compound  symmetry  system  theory  remark  result  experiment
CaLa2Pt2PdSn3  Amm2  -  r2SCAN+SOC  -  DOS near EF (about ±0.2 eV) 0.371 states/eV per atom  -
RbAgSe3  C2/c  Sb substituting for Se (4-fold site), 1 in 18  r2SCAN+D4  -  total spin moment per cell 1 μ_B; maximum local spin moment 0.279 μ_B  -
ScCoC2  P4/nmm  (100) surface, 5.0 Å film  DFT-PBEsol  -  DOS near EF (about ±0.2 eV) 0.596 states/eV per atom  -
ScFe6Ga6  C2/m  Si substituting for Ga (site 2 of 3), 1 in 12  r2SCAN+rVV10  -  DOS near EF (about ±0.4 eV) 0.465 states/eV per atom; spin polarization ratio near the Fermi energy 0.70 %; total spin moment per cell 26.55 μ_B; maximum local spin moment 2.474 μ_B  -
chalcopyrite MgGeP2  -  Pb dopant on a Ge site, 25% Pb doping  DFT-PBEsol  -  theoretical widest DOS gap near the Fermi level EF 0.993 eV; theoretical gap between the highest occupied and lowest unoccupied levels 0.993 eV  undoped MgGeP2 (sphalerite, F-43m): band gap = 2.0 eV
BaSr2Pd2  Cmc21  (100) surface, 4.5 Å film  vdW-DF3-opt2  -  DOS near EF (about ±0.2 eV) 0.763 states/eV per atom  -
Ti2CF2  P-3m1  neutral C vacancy, periodic cell with 35 atoms  DFT (LDA)  -  DOS near EF (about ±0.4 eV) 0.449 states/eV per atom  -
CaGdLi2Pb2  C2/m  -  DFT-PBEsol  -  unit cell dimension a 8.339 Å; length of lattice vector b 4.818 Å; cell parameter along the c axis 7.347 Å; volumetric mass density 7.039 g/cm^3; ⟨dNN⟩ 2.958 Å; mean interatomic distance between gadolinium and its 14 nearest neighbouring atoms 3.323 Å  -
AlSiCN  P3m1  V substituting for Si, 1 in 18  hybrid DFT (HSE06)  -  theoretical widest DOS gap near the Fermi level EF 1.318 eV; theoretical gap between the highest occupied and lowest unoccupied levels 1.207 eV; total spin moment per cell 1 μ_B; maximum local spin moment 1.001 μ_B  -
Ti2TaNbC4  Pmmm  neutral Ta-on-Ti antisite, 32-atom cell  hybrid DFT (HSE06)  -  DOS near EF (about ±0.4 eV) 0.227 states/eV per atom  -
Sr2La6LiMg3  I4mm  -  DFT (r2SCAN)  -  DOS near EF (about ±0.4 eV) 1.232 states/eV per atom; energy relative to the composition-weighted average of SrLa3Mg2 and SrLa3Li2 in their P4/mmm forms 0.120 meV atom⁻¹  -
Rh3Cu  R-3m  (11-20) slab, 6.7 Å slab  BEEF-vdW  -  theoretical bandgap 0.0 eV  -
MgRuAs  Pnma  neutral As vacancy, relative to the pure elements, supercell of 24 atoms  hybrid DFT (HSE06)  doubtful: it includes the strain energy of another functional's geometry  E_f 3.0 eV  -
Sc4AsSe4  I4/m  (110) slab, 12.0 Å slab  r2SCAN+rVV10  -  DOS near EF (about ±0.2 eV) 0.314 states/eV per atom  -
IrPtGe  F-43m  Cu dopant on a Pt site, 1 in every 8 substituted  hybrid DFT (HSE06)  -  DOS near EF (about ±0.4 eV) 0.268 states/eV per atom  -
Ti3ZnCN  P-3m1  B dopant on a C site, 1 in every 8 substituted  HSEsol  -  DOS near EF (about ±0.4 eV) 0.304 states/eV per atom  -